First-principles data

When the calcium palladium telluride CaPdTe (P6$_{3}$/mmc, hexagonal) is calculated with r²SCAN with spin–orbit coupling (remark: The undoped crystal's own electrons and holes change the coefficient by 10 μV/K or more up to 10¹⁸ per cm³ at 300 K, up to 10¹⁹ at 600 K and up to 10²⁰ at 900 K, and the second set's often at heavier doping and lower temperature too. Those values hang on the gap, and on giving electrons and holes the same relaxation time. r2SCAN usually makes a gap too narrow. HSE06 gives these bands a gap of 0.14 eV), the equilibrium electron-hole pair density of the undoped crystal at 300 K is 8.8e+17 cm^-3, the equilibrium electron-hole pair density of the undoped crystal at 600 K is 7.3e+18 cm^-3 and the equilibrium electron-hole pair density of the undoped crystal at 900 K is 2.7e+19 cm^-3.
We ran r²SCAN with spin–orbit coupling on C6H3CsN2O6 (P-1) (remark: The holes are so heavy that they may hop rather than move in bands, which the calculation assumes) and found that its equilibrium electron-hole pair density of the undoped crystal at 900 K is 3.9e+16 cm^-3.
We ran HSE06 with spin–orbit coupling on the sodium copper phosphide Na$_{2}$CuP (Cmcm, orthorhombic) and found that its equilibrium electron-hole pair density of the undoped crystal at 900 K is 1.8e+16 cm^-3.
When the lead tin telluride PbSnTe$_{2}$ (P4/mmm, tetragonal) is calculated with HSE06 with spin–orbit coupling, the equilibrium electron-hole pair density of the undoped crystal at 300 K is 1.7e+18 cm^-3, the equilibrium electron-hole pair density of the undoped crystal at 600 K is 8.3e+18 cm^-3 and the equilibrium electron-hole pair density of the undoped crystal at 900 K is 2e+19 cm^-3.
We ran r²SCAN with spin–orbit coupling on ScPSe$_{4}$ (P$\bar{1}$, triclinic) (remark: The undoped crystal's own electrons and holes change the coefficient by 10 μV/K or more up to 10¹⁸ per cm³ at 900 K, and the second set's often at heavier doping and lower temperature too. Those values hang on the gap, and on giving electrons and holes the same relaxation time. r2SCAN usually makes a gap too narrow. HSE06 gives these bands a gap of 1.72 eV) and found that its equilibrium electron-hole pair density of the undoped crystal at 600 K is 2.1e+15 cm^-3 and its equilibrium electron-hole pair density of the undoped crystal at 900 K is 1.8e+17 cm^-3.
We ran r²SCAN with spin–orbit coupling on the barium vanadium sulfide Ba$_{3}$V$_{2}$S$_{8}$ (R$\bar{3}$m, rhombohedral) and found that its equilibrium electron-hole pair density of the undoped crystal at 900 K is 6e+16 cm^-3.
We ran HSE06 with spin–orbit coupling on InSbSe$_{3}$ (Cmc2$_{1}$, orthorhombic) and found that its equilibrium electron-hole pair density of the undoped crystal at 300 K is 7.8e+13 cm^-3, its equilibrium electron-hole pair density of the undoped crystal at 600 K is 8.2e+16 cm^-3 and its equilibrium electron-hole pair density of the undoped crystal at 900 K is 1.3e+18 cm^-3.
We ran r²SCAN with spin–orbit coupling on the calcium cadmium antimonide CaCd$_{2}$Sb$_{2}$ (P$\bar{3}$m1, trigonal) (remark: The undoped crystal's own electrons and holes change the coefficient by 10 μV/K or more up to 10¹⁸ per cm³ at 600 K and up to 10¹⁹ at 900 K, and the second set's often at heavier doping and lower temperature too. Those values, of which some even have their sign reversed, hang on the gap, and on giving electrons and holes the same relaxation time. r2SCAN usually makes a gap too narrow. HSE06 gives these bands a gap of 0.56 eV) and found that its equilibrium electron-hole pair density of the undoped crystal at 300 K is 3.6e+15 cm^-3, its equilibrium electron-hole pair density of the undoped crystal at 600 K is 5.4e+17 cm^-3 and its equilibrium electron-hole pair density of the undoped crystal at 900 K is 4.3e+18 cm^-3.